| Formula | Space group | System | Theory | Electronic relative permittivity ε_el provided to AMSET |
|---|---|---|---|---|
| AgAuAs2Te2 | P-1 | - | perturbation theory (r2SCAN) | 30.1 |
| Pb2SeS | R-3m | temperature: 900, bands: hse06, carriers: holes, doping: 19 | perturbation theory (r2SCAN) | 15.9 |
| LiYSnTe3 | Imm2, orthorhombic | temperature: 600, bands: hse06, carriers: holes, doping: 19 | perturbation theory (r2SCAN) | 12.7 |
| CaMo2O4 | P-1, triclinic | temperature: 900, bands: hse06, carriers: electrons, doping: 19 | perturbation theory (r2SCAN) | 8.8 |
| Na6LaSb3 | R-3m, rhombohedral | temperature: 900, bands: hse06, carriers: electrons, doping: 19 | perturbation theory (r2SCAN) | 9.5 |
| Ag2ZnSiTe4 | I-42m, tetragonal | temperature: 600, bands: hse06, carriers: holes, doping: 19 | perturbation theory (r2SCAN) | 9.8 |
| CaPb4Se5 | I4/mmm, tetragonal | temperature: 600, bands: hse06, carriers: holes, doping: 19 | perturbation theory (r2SCAN) | 14.1 |
| CdSb2 | I4122 | temperature: 600, bands: hse06, carriers: holes, doping: 19 | perturbation theory (r2SCAN) | 18.6 |
| BiCd2SbI4 | P2/m, monoclinic | temperature: 600, bands: hse06, carriers: electrons, doping: 19 | perturbation theory (r2SCAN) | 7.3 |
| Ba3SnS | Pnma | temperature: 600, bands: hse06, carriers: holes, doping: 19 | perturbation theory (r2SCAN) | 11.2 |
| PbBi2Te4 | R-3m, rhombohedral | temperature: 600, bands: hse06, carriers: holes, doping: 19 | perturbation theory (r2SCAN) | 24.6 |
| PbSnS2 | Pmc2_1, orthorhombic | temperature: 600, bands: hse06, carriers: electrons, doping: 19 | perturbation theory (r2SCAN) | 11.9 |
| In7GaP8 | F-43m, cubic | - | perturbation theory (r2SCAN) | 9.7 |
| SnGeS2 | Cmcm, orthorhombic | - | perturbation theory (r2SCAN) | 10.3 |
| Cu4CdZnSn2S8 | P-42m, tetragonal | - | perturbation theory (r2SCAN) | 9.7 |
| pyrite-type zinc diselenide | Pa-3, cubic | temperature: 900, bands: hse06, carriers: electrons, doping: 19 | perturbation theory (r2SCAN) | 10.2 |
| half-Heusler ZrPdPb | F-43m, cubic | temperature: 900, bands: hse06, carriers: electrons, doping: 19 | perturbation theory (r2SCAN) | 20.6 |
| BaLaThCuAu2Bi4 | Cc, monoclinic | temperature: 300, bands: hse06, carriers: holes, doping: 19 | perturbation theory (r2SCAN) | 29.6 |
| Zn2BiSb3 | P21/c | - | perturbation theory (r2SCAN) | 17.0 |
| Ba2ZrTe2Se2 | Pbam | temperature: 900, bands: hse06, carriers: electrons, doping: 19 | perturbation theory (r2SCAN) | 7.6 |
| SnGeTe2 | R3m, rhombohedral | - | perturbation theory (r2SCAN) | 17.4 |
| InAlSb2 | R3m, rhombohedral | temperature: 600, bands: hse06, carriers: holes, doping: 19 | perturbation theory (r2SCAN) | 12.0 |
| Cd2Se3S | Pm, monoclinic | - | perturbation theory (r2SCAN) | 8.3 |
| MgCd2Sb6 | I4_122, tetragonal | temperature: 600, bands: hse06, carriers: holes, doping: 19 | perturbation theory (r2SCAN) | 16.9 |
| Cs2NaPt3IrTe6 | R-3m, rhombohedral | temperature: 300, bands: hse06, carriers: holes, doping: 19 | perturbation theory (r2SCAN) | 9.8 |
| TlCuZrS3 | Cmcm, orthorhombic | temperature: 900, bands: hse06, carriers: electrons, doping: 19 | perturbation theory (r2SCAN) | 9.4 |
| CuPdSe2Cl | Pnma, orthorhombic | temperature: 600, bands: hse06, carriers: electrons, doping: 19 | perturbation theory (r2SCAN) | 14.0 |
| BaCu2SnTe4 | Ama2 | temperature: 300, bands: hse06, carriers: holes, doping: 19 | perturbation theory (r2SCAN) | 10.9 |
| Ag3CuSi2Te6 | P-1, triclinic | - | perturbation theory (r2SCAN) | 9.6 |
| In2Ga2SnTe4 | C2, monoclinic | temperature: 600, bands: hse06, carriers: electrons, doping: 19 | perturbation theory (r2SCAN) | 10.6 |
| MgCd4Se5 | I-4 | - | perturbation theory (r2SCAN) | 5.9 |
| Se2S | P2_1/c, monoclinic | temperature: 900, bands: hse06, carriers: electrons, doping: 19 | perturbation theory (r2SCAN) | 6.5 |